Computed values

r2SCAN gives the (100) surface plane of NaCl-type scandium monoselenide a WF of 3.11 eV.

r2SCAN predicts that Ta3TiBa4O12 in P4/mmm, #123 has a plasma energy (minimum over polarisation directions) of 2.96 eV, a middle principal plasma frequency normalised by the highest of 1, a solar-weighted absorptance of a planar surface of 48 %, a daylight transmittance at a film thickness of 10 nm of 95 %, a LSPR quality factor −ε′/ε″ (λ = 633 nm) of 0.00 and a reflectivity R(λ = 633 nm) of 18 %.

r2SCAN gives Ga2GeTe in I-42d, #122 an E_form of -0.24 eV/atom.

r²SCAN, on the structure from HSE06, of the electrons alone, at long wavelengths gives ordered ZnHf0.5Ti0.5N2 in Pmn21, #31 an index of refraction computed with r²SCAN of 2.566 and a r²SCAN-calculated refractive index anisotropy Δn of 0.117.

r²SCAN+U gives PbBiMnO4 in P-421c a phonon mean free path at 50% cumulative lattice thermal conductivity at room temperature (BTE, r2SCAN+U) of 20.3 nm and a four-phonon contribution to the total scattering rate of heat-carrying phonons at room temperature (BTE, r2SCAN+U) of 22.2 %.

r2SCAN predicts that Sc4NaB4O2N in P-3m1, #164 has a density of 3.74 g cm⁻³, a formation energy ΔE_cp relative to the most competing phases of 15 meV/atom, an energy of cohesion of 6.21 eV/atom and an electronic density of states at the Fermi level N(E_F) of 0.16 per eV per atom.

TASK gives SnSrBaS3 in P3m1, #156 a calculated E_gap of 2.66 eV.

r2SCAN gives Rh2W in Pnma, #62 a K_0 of 311 GPa.